Simulation summary

r²SCAN predicts that an O atom (bonded to 2 Ga and 1 Zn; 2.72 Å from the defect) at interstitial H (charge +1; as a hydroxyl; nearest metals In at 2.6 Å, In at 2.7 Å, Ga at 3.0 Å, Ga at 3.1 Å and Zn at 3.1 Å) in a-InGaZnO$_{4}$ (low density, 5.24 g/cc) (remark: not checked against measurements; a learned potential made the glass; without the cell's charged background, about 0.2 eV higher per unit of positive charge; with the core hole its sign may differ) has an initial-state O 1s binding-energy shift (relative to its element's mean in the defect-free film) of 0.16 eV and an initial-state O 1s binding-energy shift (relative to the same atom without the defect) of 0.35 eV.